Q: What does PBEsol give for Ga1 In5 P3 Sb3 in Pmm2, #25?
A: The reflectance at 589 nm is 40.08 %, the n(589 nm) is 4.025, the n(193 nm) is 0.851 and the k (193 nm) is 2.177.

Task: estimate the HSE06 result for Cr1 F6 Tl1 in R-3, #148 (biaxial ε∥ = +1.5%, (0001) plane).
Answer: largest on-site spin moment 2.563 μ_B

Q: What does r²SCAN give for Ag4 Au1 Ni1 Sn2 in Amm2, #38?
A: The density of states N(E) averaged over approximately EF ± 0.2 eV is 0.371 states/eV per atom.

Q: What does PBEsol+DMFT give for rhombohedral BiFeO3 in R3c, #161?
A: The maximum PM-phase persistent d-shell moment is 4.687 μ_B and the largest instantaneous d-electron local moment is 4.715 μ_B.

Q: What does optB88-vdW+U+SOC give for Fe2 S6 Y1 in P-31m, #162?
A: The density of states N(E) averaged over approximately EF ± 0.2 eV is 0.673 states/eV per atom, the largest on-site spin moment is 3.072 μ_B and the largest orbital moment magnitude on any atom is 0.168 μ_B.

Task: estimate the PBEsol result for wurtzite-stannite MgCu2SiSe4 (biaxial ε∥ = +4.5%, (010) plane).
Answer: average electron effective mass 0.10 m₀

Task: estimate the PET-OMat-S (machine-learned potential) result for Hf8 Pd1 Ru3 in P4/mmm, #123.
Answer: VRH shear modulus G 60.64 GPa, Hill-averaged Young's modulus 159.5 GPa, elastic stiffness c11 263.2 GPa, elastic stiffness c12 83.05 GPa, elastic stiffness c13 105.4 GPa and elastic stiffness c33 190.6 GPa

Q: What does PBEsol give for Cd1 Mg2 O3 in P2/m, #10?
A: The mean atomic volume is 10.8 A^3/atom.

Q: What does PBEsol give for CsRbCu6Se4 in Cm?
A: The mean atomic volume is 20.4 A^3/atom.

Q: What does HSE06+D3 give for F1 H6 N1 Si1 in R3m, #160 (P = 2 GPa)?
A: The calculated lowest direct band-gap energy E_dir is 6.570 eV and the median of the energy distribution of optical transitions is 12.08 eV.

Task: estimate the PBEsol result for Fe1 Mn3 Ni3 in R3m, #160 (fixed FePt3Ni3 cell).
Answer: density of states N(E) averaged over approximately EF ± 0.2 eV 1.344 states/eV per atom, spin polarization near the Fermi level -1.07 % and largest on-site spin moment 3.117 μ_B

Q: What does r²SCAN give for Mo in Im-3m, #229 (under uniaxial strain of +2.4% in the [001] direction, other dimensions fixed) (remark: doubtful)?
A: The strain energy per atom is 13.27 meV atom⁻¹.

Q: What does SevenNet-l3i5 (machine-learned potential) give for Ni2 Si1 Zr1 in P6_3/mmc, #194?
A: The lowest optical phonon frequency at Γ (imaginary shown as negative) is 102.4 cm^-1.

Q: What does r²SCAN give for O1 Sb3 Te3 in P6_3/m, #176?
A: The E_form is -0.30 eV atom⁻¹.

Task: estimate the PBEsol result for MgTa2Pt4Zn in R-3m.
Answer: lowest optical phonon frequency at Γ (imaginary shown as negative) -38.27 cm^-1

Task: estimate the PBEsol result for Au2 Cd1 Se4 Si1 in Pmn2_1, #31 (remark: doubtful).
Answer: harmonic mean of the directional hole effective masses 0.576 m₀

Q: What does HSE06 give for Ag1 Cd2 Ga1 S4 in I-42m, #121?
A: The E_form is -0.69 eV atom⁻¹.

Q: What does TPSS give for marcasite FeS2 (uniaxial [010] strain of -1.2%)?
A: The harmonic mean of the directional hole effective masses is 0.793 m₀, the strain energy per atom is 2.507 meV atom⁻¹ and the uniaxial stress (tension positive) is -4.892 GPa.

Q: What does r²SCAN give for NbWCr2 in Fm-3m?
A: The length of lattice vector a is 6.089 Å, the ρ_calc is 11.20 g/cc and the nearest-neighbor distance averaged over all atoms is 2.637 Å.

Q: What does r²SCAN give for Hg3 Mg2 Te7 Zn2 in R3m, #160 ((10-10) in-plane biaxial strain of -2.25%, no out-of-plane cell relaxation)?
A: The strain energy per atom is 10.84 meV atom⁻¹ and the mean biaxial stress (tension positive) is -2.421 GPa.

Task: estimate the r²SCAN result for B1 Ga3 P2 Sb2 in Cm, #8.
Answer: E_form -0.16 eV atom⁻¹

Q: What does WC give for TlNbF8 in Amm2 (remark: doubtful)?
A: The harmonic mean of the directional hole effective masses is 0.903 m₀.

Q: What does DSH give for Cs2ScI5 in P4/mmm (+0.75% uniaxial strain along [001])?
A: The calculated lowest direct band-gap energy E_dir is 4.726 eV.

Task: estimate the PBEsol+SOC result for Co1 Ir5 Si3 in I-4m2, #119.
Answer: density of states N(E) averaged over approximately EF ± 0.2 eV 0.936 states/eV per atom and largest orbital moment magnitude on any atom 0.025 μ_B